With r2SCAN + harmonic transition-state theory, we obtain for an N vacancy near the interface of pseudomorphic Al0.25Ga0.75N on GaN(0001) (1.0 Å into the Al0.25Ga0.75N from interface 1, the Ga face, (0001), of GaN against Al0.25Ga0.75N, total charge +2, reaction: H in the N vacancy → the vacancy + H on a nearby anion) (remark: one path at one site in one model; the products have a lower arrangement; only H's modes are counted; no tunnelling; not checked against measurements) a kinetic isotope effect on the reverse rate, hydrogen over deuterium (at 125 °C) of 4.1 and a kinetic isotope effect on the reverse rate, hydrogen over deuterium (at 400 °C) of 2.4. Calculations on the reaction N-H* + GaMe3 → N-GaMe2* + CH4 (first ligand exchange) on β-Si3N4(0001) bearing 6.0 NH2 groups and 6.0 NH groups per nm² (slab model with a 1.50 nm² lateral cell) with transition-state theory on HSE06-D3(BJ)//r2SCAN+rVV10 (remark: r2SCAN+rVV10 missed its lab check on barriers) yield a log10 of the rate constant of crossing the barrier in s⁻¹ (from the adsorbed state, 400 °C) of 2.9. With rev-vdW-DF2, we obtain for Ta(NtBu)(NEt2)3 adsorbed on bare TiN(100) (coverage 0.56 per nm², intact) (remark: the same calculation in r2SCAN+rVV10 missed its lab check) an adsorption energy (negative if bound) of -1.27 eV. Calculations on a C atom (in C2H5; bonded to 2 H and C, and to Si of the surface) of reacted AlEt3 (split into C4H10AlCl (with Cl from the slab, with no bond to the surface) and C2H5 (on Si)) on Si(100)-(2×1) with the dangling bond of every dimer atom saturated by one Cl (coverage 0.85 × 10¹⁴ cm⁻²) with PBEsol ΔSCF on r2SCAN+rVV10 geometries (remark: its lab check passed, but had no case like this; other products may be lower) yield a core-level C 1s binding energy (from the vacuum level of the adsorbate-free surface, calibrated to one measured line) of 289.00 eV.